DFT results

| Crystal | Space group | System | Method | Remark | Result | experimental value |
|---|---|---|---|---|---|---|
| GaAl2Sb3 | P3m1 | +1.6% biaxial strain in the (10-10) plane | DFT (PBEsol) | - | lowest optical phonon at the zone centre (negative if imaginary) 43.40 cm⁻¹ | - |
| In2NAs | #156 | - | PET-MAD-S 1.6 (machine-learned potential) | - | lowest optical phonon at the zone centre (negative if imaginary) 34.43 cm⁻¹ | - |
| Ti3W3Sb2 | #155 | - | r2SCAN meta-GGA | - | density of states within about 0.2 eV of the Fermi level 0.426 states/eV per atom | - |
| Sn2Si5 | #160 | - | GFN1-xTB (tight binding) | - | volume 24.4 Å³/atom | - |
| TiVC2 | #166 | - | PET-OMat-S (machine-learned potential) | - | volume 9.6 Å³/atom | - |
| AgCu2Ti | #216 | - | r2SCAN meta-GGA | - | density of states within about 0.2 eV of the Fermi level 0.832 states/eV per atom; mean Fermi velocity 3.205 10⁵ m/s | - |
| LiAgH2O2 | #28 | under 6 GPa | r2SCAN+D3(BJ) | - | hole mass (harmonic mean over directions) 1.377 m_e | - |
| AlAsO4 | #154 | - | DFT (PBE) | doubtful: it includes the strain energy of another functional's geometry | formation energy -1.90 eV/atom | formation enthalpy -1431.1 kJ/mol (298.15 K) |
| AlGa3PAs3 | #6 | - | SevenNet-l3i5 (machine-learned potential) | - | volume 22.9 Å³/atom | - |
| Na3CuO3 | #136 | +1.5% biaxial strain parallel to (110), zero out-of-plane strain | DFT (PBEsol) | doubtful | mean electron effective mass 2.79 m_e | - |
| CeLaCo2Si2 | P4mm | -1% biaxial strain in the (001) plane | DFT (PBEsol) | - | strain normal to the (001) plane 1.292 % | - |
| InScSe3 | - | nanosheet | DFT (PBEsol) | doubtful | electron affinity 4.67 eV | - |